Zn2In3 (space group #127)
functional: MACE-MPA-0 (machine-learned potential)
remark: doubtful: it relaxed to a cell whose proportions differ from the given one's by over 8%
E_form: 0.1 eV atom⁻¹

ZnCd5SnO8 (space group #71)
functional: SevenNet-l3i5 (machine-learned potential)
remark: doubtful: the cell is unstable against strain in DFT
Hill shear modulus: 23.99 GPa
Young's modulus E in the Hill approximation: 66.76 GPa
Voigt-Reuss-Hill Poisson ratio ν_VRH: 0.392
polycrystalline P-wave velocity: 4.401 km/s
isotropic aggregate V_S: 1.857 km/s
elastic-constant Debye temperature T_D: 259.9 K

Cu3Au-type Pt3In, silver atom occupying a platinum lattice site, 1 in 24
functional: r2SCAN meta-GGA
lattice parameter a: 4.020 angstrom
avg. dopant–NN distance (12 neighbors): 2.853 angstrom
lattice volume change on a per-atom basis: 0.395 %

SnGeO4 (space group #47), bismuth atom occupying a tin lattice site (site 2 of 2), 1 in 6
functional: PBEsol+D3(BJ)
remark: doubtful: it includes the strain energy of another functional's geometry
substitution energy E_sub: 3.5 eV